Computed values

formula  system  method  remark  result
CH₂CCH* → CHCCH* + H* on Ru(101̄1)  -  optB88-vdW//rev-vdW-DF2  not checked against measurements  ΔE of reaction with adsorbates at infinite separation -0.32 eV
Si(111) with one H bonded to every outermost Si atom  etch step (*Si)SiCl3 + Cl(g) → *Si• + SiCl4(g) (Cl• breaking the last Si-Si back bond; once the site has reacted with 2 HCl), simulation cell with a 1.15 nm² cross-section parallel to the surface  HSE06-D3(BJ)//r2SCAN+rVV10  not checked against measurements; without the halogen atom's spin-orbit coupling  E_rxn, isolated reactants to isolated products -2.47 eV
the reaction CuO(Cp)* → Cu(Cp)* + O* on Cu(111)  -  r2SCAN+rVV10//rev-vdW-DF2  this method puts whole depositions too far uphill  ΔE of reaction with adsorbates at infinite separation 0.05 eV
the reaction CH3CH2C(O)CCCHCHCH* → CH3CH2C(O)CCCHCHC* + H* on Mo(321)  -  optB88-vdW//rev-vdW-DF2  not checked against measurements  ΔE of reaction with adsorbates at infinite separation -0.56 eV
amorphous SiO₂ surface bearing 4.1 OH groups per nm²  reaction O-H* + O-SiHCl2* → (O)2SiHCl* + HCl (later ligand exchange; following O-H* + SiHCl3 → O-SiHCl2* + HCl; the grafted Si is bonded to one O of the surface), cell cross-section 1.45 nm² parallel to the surface  ωB97M-V//r2SCAN+rVV10  not checked against measurements; one patch of a glass that a learned potential made  reaction energy ΔE_r to the isolated products 0.26 eV; surface reaction energy excluding product desorption -0.07 eV; desorption energy of the volatile product 0.34 eV
NHNH* → NHN* + H* on Ir(211)  -  rev-vdW-DF2  not checked against measurements  ΔE of reaction with adsorbates at infinite separation -0.10 eV
Al(111) with a terrace F coverage of 3.6 nm⁻²  etch step *AlF2 + *F → AlF3(g) (the Al is an adatom, and takes F from the terrace), simulation cell with a 1.10 nm² cross-section parallel to the surface  r2SCAN+rVV10  not checked against measurements  E_rxn to the isolated products 0.71 eV; reaction energy excluding product desorption -0.25 eV; energy to desorb the gaseous product 0.96 eV; ΔE_rxn with the product adsorbed in its lowest-energy form found -0.87 eV; desorption energy of the gas-phase product from its most stable adsorbed configuration found 1.58 eV
*Al(CH₃)Cl → *Al(CH₃) + *Cl on the Al/Co-terminated CoAl(110) facet  -  r2SCAN+rVV10//rev-vdW-DF2  this method puts whole depositions too far uphill; the slab's lower magnetic state isn't used  ΔE of reaction with adsorbates at infinite separation -0.36 eV
the reaction cyclo[SiSiSi]* → SiSiSi* on Rh(111)  -  RPBE//rev-vdW-DF2  not checked against measurements; an adsorbate's atoms are at most weakly bonded to each other  ΔE of reaction with adsorbates at infinite separation 0.13 eV
reaction Al(C2H5)(hfac)* → Al(C2H5)* + hfac* on Al-terminated θ-CuAl2(001)  hfac: hexafluoroacetylacetonate  optB88-vdW//rev-vdW-DF2  this method puts whole depositions too far uphill; the surface itself rearranges  ΔE of reaction with adsorbates at infinite separation 0.39 eV
otherwise H-terminated Ge(001)-(2×1)  reaction Ge2H6(g) → GeH3* + GeH3* (dissociative adsorption; GeH3 goes to the Ge atom and GeH3 to the Si atom) at the two atoms of one dimer (bare Ge and bare Si), cell cross-section 2.56 nm² parallel to the surface  r2SCAN+rVV10  not checked against measurements; other bonds change too; the product isn't quite the equation's  ΔE_rxn from the separated reactants to the product -1.02 eV
bare W(110)  reaction [C5H7O2]* + Mo(cht)(CO)3 → [C5H7O2]Mo(cht)(CO)2* + CO (Mo(cht)(CO)3 = tricarbonyl(cycloheptatriene)molybdenum) at a full inhibitor layer of acetylacetone (enol) (bound by Hacac → C5H7O2* + ½ H2; 2.7 per nm²), 1.48 nm² cell  optB88-vdW//r2SCAN+rVV10  not checked against measurements; a spectator ligand has slipped on or left its metal  adsorbed-product state energy with respect to the isolated reactants 0.88 eV
TiN(111) surface with 1 ML of F at the lattice positions of the next N layer  reaction F* + HfCl4 → Cl* + HfFCl3, cell footprint 0.93 nm²  optB88-vdW//r2SCAN+rVV10  not checked against measurements  adsorbed-product state energy with respect to the isolated reactants -0.70 eV; ΔE, separated reactants → separated products -0.30 eV; ΔE_des (gaseous product) 0.40 eV
CH₂OH* → HCHO* + H* on Ni(111)  -  optB88-vdW//rev-vdW-DF2  not checked against measurements  ΔE of reaction with adsorbates at infinite separation -0.44 eV